aqueous cleavage of the Sn-O bond of Sn(CH3)(OH)2-OSn(OH)2CH3 (a cluster model of a tin-oxo resist) by H2O2 (keeping its O-O bond), 3 additional explicit H₂O, etchant at 1 mol L⁻¹, path starting with binding of the new group at the metal center by PBE0-D3(BJ)/SMD//B3LYP-D4 (remark: this method missed its lab check; includes the metal's uptake of water; the metal may hold too few waters; forms with a further bridge, which can be much lower, were left out) → relative Gibbs energy of the post-reaction complex (25 °C, separated reactants as zero) 5.1 kJ mol⁻¹
alpha-quartz silicon(IV) oxide [P3221], P dopant on a Si site paired with a B dopant on a Si site, charge -1, spin 1/2, about C1 symmetry, nucleus: Si with 4 O at 1.60 to 1.63 Å, 3.13 Å from the atom with the most spin by HSE06 hybrid DFT (remark: this charge is never the stable one; the isotropic part lacks core polarization) → ²⁹Si A-tensor principal component of least magnitude -8.82 MHz, ²⁹Si principal hyperfine coupling constant (intermediate in magnitude) -9.25 MHz, ²⁹Si A-tensor eigenvalue of greatest magnitude -15.7 MHz
bare Ag(111) substrate, ordered monolayer of the thiol C18H38S (R-SH → RS* + ½ H2, R = octadecyl), grafting density 3.97 molecules/nm², 2 per simulation cell by r2SCAN+rVV10 on rev-vdW-DF2 geometries (remark: this kind of calculation missed its lab check; without the metal adatoms that real thiolates bind; such changes were mostly too negative) → work function shift ΔΦ on coating -0.70 eV
InGaZnO4 [P2/m], W on Ga's site, with its cations ordered, net spin 0 μB at charge +3 and 1 μB at charge +2 by r2SCAN meta-GGA (remark: from an extrapolated curve; such values missed their lab check) → lattice relaxation energy in charge state +2, starting from the relaxed structure of charge state +3 0.85 eV, Huang-Rhys parameter for charge state +2, from the relaxed geometry of charge state +3 22